{"compound": "Cd3AlB8", "space_group": "P6/mmm", "method": "HSE06 hybrid DFT", "formation energy [eV/atom]": 0.36}
{"compound": "tetragonal strontium molybdate", "system": "+1.5% biaxial strain parallel to (001), zero out-of-plane strain", "method": "sX-LDA", "computed band gap [eV]": 5.04}
{"compound": "La2 O1 Sn2 Y2", "space_group": "#139", "method": "HISS", "computed band gap [eV]": 0.00}
{"compound": "Cs3AuC4N4", "space_group": "R3c", "method": "optB86b-vdW", "remark": "doubtful: it includes the strain energy of another functional's geometry", "formation energy [eV/atom]": -0.25}
{"compound": "SbTaO4", "space_group": "Pnc2", "method": "RPA@r2SCAN", "formation energy [eV/atom]": -2.26}
{"compound": "Mo1 Nb1 Ti1 Zn1", "space_group": "#99", "system": "-2% [001] uniaxial strain", "method": "r2SCAN meta-GGA", "mean transverse strain [%]": 0.557}
{"compound": "Fe1 Nb2 O9 Pb3", "space_group": "#164", "system": "keeping the Ba3FeNb2O9 lattice", "method": "MACE-MPA-0 (machine-learned potential)", "lowest optical phonon at the zone centre (negative if imaginary) [cm⁻¹]": -111.5}
{"compound": "Fe1 Ir2 Ni1", "space_group": "#119", "method": "GGA-PBEsol", "density of states within about 0.2 eV of the Fermi level [states/eV per atom]": 1.317, "mean Fermi velocity [10⁵ m/s]": 2.644, "spin polarisation near the Fermi level [%]": -19.68, "shear modulus (Hill average) [GPa]": 139.8, "Young's modulus (Hill average) [GPa]": 358.7, "elastic constant C11 [GPa]": 379.2}
{"compound": "Ni4InGe3", "space_group": "Im-3m", "method": "PET-OMat-S (machine-learned potential)", "longitudinal speed of sound in a polycrystal [km/s]": 4.053, "transverse speed of sound in a polycrystal [km/s]": 1.241, "elastic Debye temperature [K]": 175.6}
{"compound": "As4 Ga2 Mg1 Sn1", "space_group": "#121", "method": "GGA-PBEsol", "remark": "doubtful", "lattice thermal conductivity across the c axis at 300 K [W/(m K)]": 11.48}
{"compound": "Ba2Zn4AlGaIn2", "space_group": "Amm2", "method": "GGA-PBEsol", "remark": "without LO-TO splitting", "highest zone-center phonon frequency [cm-1]": 225}
{"compound": "As3 Hg1 Mg1 P1 Si2", "space_group": "#1", "method": "GGA-PBEsol", "computed band gap [eV]": 0.96}